## CaCl2-type calcium dibromide
r²SCAN+rVV10 results
calculated bandgap: 5.1 eV

## Be2Cl6CsNa (P1, no. 1)
r²SCAN+rVV10 results
atomic volume: 25 Å³/atom

## CaGeTe2 (Pm, no. 6)
r²SCAN+rVV10 results
magnetic moment: 0.0 μB per atom

## KPtAs (P213)
r²SCAN+rVV10 results
magnetic moment: 0.0 μB per atom

## SnO2 (Pnma)
r²SCAN+rVV10 results
calculated bandgap: 2.2 eV
measured: SnO2 (phase not stated): band gap 3.6 eV (macroscopic bulk)

## GeNa3O4Tl (P2_12_12_1, no. 19)
DFT-LDA results
crystallographic density D_x: 4.66 g cm⁻³

## HHfNbS4 (P3m1, no. 156)
r²SCAN+D4 results
atomic volume: 19 Å³/atom

## BClHg3O3 (R3m, no. 160)
r²SCAN+rVV10 results
crystallographic density D_x: 7.25 g cm⁻³
energy relative to competing phases: 111 meV/atom
cohesive energy: 3.37 eV atom⁻¹